a single Cu adatom on Cu(100) with Ni in a quarter of its top layer by transition-state theory on r2SCAN+rVV10 (remark: not checked against measurements; the added element's arrangement is assumed; the prefactor is assumed, and may be tenfold off) => rate constant k_ex(25 °C) per path for exchange with a surface atom 0.0070 s⁻¹, rate constant k_ex(100 °C) per path for exchange with a surface atom 6.4 s⁻¹, rate constant k_ex(250 °C) per path for exchange with a surface atom 15000 s⁻¹, rate constant k_ex(400 °C) per path for exchange with a surface atom 1.1e+06 s⁻¹
lone Cu adatom on the Ag-alloyed Mo(110) surface, with Ag in 25% of top-layer sites by transition-state theory on r2SCAN+rVV10 (remark: not checked against measurements; the added element's arrangement is assumed; the prefactor is assumed, and may be tenfold off) => rate constant k_ex(25 °C) per path for exchange with a surface atom 2700 s⁻¹, rate constant k_ex(100 °C) per path for exchange with a surface atom 170000 s⁻¹, rate constant k_ex(250 °C) per path for exchange with a surface atom 1.8e+07 s⁻¹, rate constant k_ex(400 °C) per path for exchange with a surface atom 2.5e+08 s⁻¹